kinetic Monte Carlo on BEEF-vdW (Quantum ESPRESSO) gives O/W(110) (4 L O₂ at 200 K) an O coverage of 0.72 ML.
PET-MAD (a learned potential) gives O₂ on monolayer iridium supported on rhenium (0001) with 3/4 monolayer of adsorbed oxygen an O₂ dissociation barrier of 0.00 eV and an E_ads(O₂, dissociative) of -0.767 eV.
PET-MAD (a learned potential) gives a (11-22) grain boundary in ruthenium with carbon replacing the host atoms at both the open site and the compact site a per-defect segregation energy of -0.221 eV, a grain boundary energy of 0.236 J/m^2 and an excess volume per unit area of 0.653 angstrom.
r²SCAN (VASP, relaxed, mesh: 4, spin orbit: False) gives Ge hopping along Si⁰-C(for Si²⁺)-O at a Si(001)/SiO2 interface, model B (entry 12: Si-Si 2.34 Å, Si-O-Si 138°) at +4.0% strain an E_form vs. the atom in crystalline Si of 2.75 eV and a reaction energy of the hop of -2.95 eV.